{"formula": "Al(CH₃)₃ on (CH₃)₃CN-precovered Mo(321) (3.0 (CH₃)₃CN/nm²)", "case": "slab area 1.67 × 10⁻¹⁴ cm² per cell", "xc": "rev-vdW-DF2", "remark": "it may split as it lands; the layer has a lower arrangement that the search missed; the search may have missed a lower arrangement of the layer", "minimum adsorbate–surface Al–Mo distance [angstrom]": 2.70, "minimum adsorbate–surface C–Mo distance [angstrom]": 2.35, "maximum Al-C bond length within the adsorbate [angstrom]": 2.16}